DFT results

* hexagonal LiO (P63/mmc): DFT (PBEsol) directionally averaged hole effective mass (harmonic mean) 2.771 m0
* BeZn3Se4 (P-43m), under uniaxial strain of +1.5% in the [001] direction: GLLB-SC directionally averaged hole effective mass (harmonic mean) 0.346 m0
* Co2V2O7 (C2/c): r2SCAN meta-GGA directionally averaged hole effective mass (harmonic mean) 3.000 m0, maximum local spin moment 2.527 μB
* C6H8As2O4S (P21/m): r²SCAN+D4 directionally averaged hole effective mass (harmonic mean) 0.693 m0
* GeO (Cmce): rev-vdW-DF2 directionally averaged hole effective mass (harmonic mean) 1.168 m0
* CsY2TlTe4 (P-6m2): r2SCAN meta-GGA directionally averaged hole effective mass (harmonic mean) 0.716 m0
* HfPt2S6 (P-31m): LAK directionally averaged hole effective mass (harmonic mean) 0.723 m0
* Al3GaP4S12Se4 (P1), -0.5% biaxial strain in the (001) plane: DFT (PBEsol) directionally averaged hole effective mass (harmonic mean) 0.772 m0, total energy per atom referenced to zero strain 0.222 meV atom⁻¹, ⟨σ_∥⟩ (tension positive) -0.255 GPa